DFT results

TiCrZnSe3S (Imm2, orthorhombic) by r2SCAN+rVV10 -> density 5.09 g/cm³, energy above competing phases 44 meV/atom, cohesive energy 4.14 eV/atom
BaCdInBi2 (R-3m) by r2SCAN+rVV10 -> magnetic moment 0.00 μB/atom
VCrO3 (R-3, rhombohedral), transition: Néel by r2SCAN+U fit to orders, Monte Carlo -> Néel temperature by the fit to orders 143 K [observed: VCrO3 (phase not stated): Néel temperature = 163 K (approximate)]
CrTiSi2 (Immm, orthorhombic) by r2SCAN meta-GGA -> formation energy -0.49 eV/atom
Nb5O7 (Pmm2, orthorhombic) by r2SCAN meta-GGA -> formation energy -2.43 eV/atom
CdK4AsP (P21/m, monoclinic) by HSE06 hybrid DFT -> calculated least direct gap 1.35 eV, calculated band gap with spin-orbit coupling 1.34 eV
Ti3Si (Cmcm) by r2SCAN meta-GGA -> magnetic moment 0.00 μB/atom
Ti2MoC3 (Pnma) by isotropic Eliashberg theory in PBEsol -> superconducting temperature by isotropic Eliashberg theory 9.3 K
NaBa3YB3O9Cl (C2221, orthorhombic) by r2SCAN meta-GGA -> calculated least direct gap 4.05 eV
W2K3Br9 (P63/m, hexagonal) by HSEsol -> formation energy -1.11 eV/atom
Li4CrSi5N10 (Cm) by r2SCAN meta-GGA -> calculated band gap 1.53 eV
Sc2MnBaS5 (Cmcm, orthorhombic) by r2SCAN+U+rVV10 -> largest atomic moment 4.34 μB, magnetisation 0.00 T, lead of parallel spins over the best other order -4 meV per magnetic atom
Co3Ge7 (Im-3m, cubic) by r2SCAN meta-GGA -> shear modulus 78 GPa, Young's modulus 198 GPa
Be2CaAs2 (P-3m1, trigonal), (01-11) slab by r2SCAN meta-GGA -> surface energy 0.47 J/m2
AlMn3Hf2 (P63/mmc, hexagonal) by r2SCAN meta-GGA (remark: the magnetic order is undecided) -> magnetic moment 0.00 μB/atom
PdSrF6 (R-3, rhombohedral) by r2SCAN meta-GGA -> shear modulus 30 GPa, Young's modulus 77 GPa